We ran DFT-r2SCAN on solute Ta at the Σ9 (111)/(-1-15) asymmetric grain boundary ([1-10] tilt axis) in fcc copper (Cu substitutional site, 1.2 Å off the boundary plane, 1 solute/1.00 nm²) (remark: this method missed its lab check) and found that its energy change on moving the solute from a substitutional site in bulk Cu to the segregation site is -0.33 eV.